Calculated properties

| crystal | symmetry | case | functional | ⟨dNN⟩ [Å] | average Ga-site bond length (4 nearest neighbors) [Å] |
|---|---|---|---|---|---|
| AgGaTe2 | R3m, no. 160 | fixed AgAlTe2 cell | PBE | 2.678 | 2.760 |